DFT results

According to rev-vdW-DF2, WBr5 adsorbed on Si-terminated tetragonal WSi2(112) precovered with 5.6 I per nm² (1.24 nm² cell) (remark: this method missed its lab check on clean surfaces; the surface itself rearranges; the layer has a lower arrangement that the search missed; may include a further rebuilding of the surface; it binds differently on the clean surface) has an adsorption energy penalty vs. the clean surface (positive = weaker binding) of 2.82 eV.
According to ωB97M-V//ωB97X-D3(BJ), the gas-phase protolysis AlH(CH3)2 + CH3C(O)OH → AlH(CH3C(O)O)(CH3) + CH4 has a transmission coefficient κ (Eckart tunneling, highest TS, 100 °C) of 1, a transmission coefficient κ (Eckart tunneling, highest TS, 200 °C) of 1, a transmission coefficient κ (Eckart tunneling, highest TS, 300 °C) of 1 and a transmission coefficient κ (Eckart tunneling, highest TS, 400 °C) of 1.
According to r²SCAN+rVV10 on rescaled r²SCAN geometries, F trapped at a vacancy of C in Ti2CN [I41/amd] (F next to 6 Ti, one N atom moved from its own site to a site of C, including the vacancy's formation, F taken from F2 gas, removed C referred to the pure element) (remark: not checked against measurements) has a heat of solution without zero-point correction of -2.79 eV and a heat of solution with the ZPE correction calculated in r2SCAN of -2.77 eV.
According to rev-vdW-DF2//r²SCAN+rVV10, the removal of one surface atom as GeF2(g) on Ge(111) with top-site H termination (one H per top Ge atom) and 2.4 F per nm² substituted for H (cell area 1.25 nm²) (remark: not checked against measurements; an upper bound) has an energy required for removal at the least strongly held site found, any ligands being taken from the surface of 3.06 eV.